1. MnPt₂Cu in P4/mmm: DFT-r2SCAN V/N 14.1 A^3/atom